Calculated properties

Calculations on cleavage along the (111) plane of magnesium oxide (MgO) (Fm-3m) (cut between atomic planes 1.21 Å apart, with O outermost on one side and Mg on the other) with PBEsol on rescaled r2SCAN geometries (remark: not checked against measurements) yield an ideal cleavage strength (rigid separation, estimated at the opening where the r2SCAN stress peaks) of 80.0 GPa.
Calculations on cleavage on the (111) plane of AlP (F-43m) (cut between atomic planes 2.37 Å apart, with Al outermost on one side and P on the other) with PBEsol on rescaled r2SCAN geometries (remark: not checked against measurements) yield an ideal cleavage strength (rigid separation, estimated at the opening where the r2SCAN stress peaks) of 20.8 GPa.